{"formula": "Al1 Ga1 Te2", "sg": "#123", "xc": "r2SCAN", "remark": "doubtful", "enthalpy of mixing ΔH_mix from the Fm-3m end members GaTe and AlTe [meV atom⁻¹]": -10.13}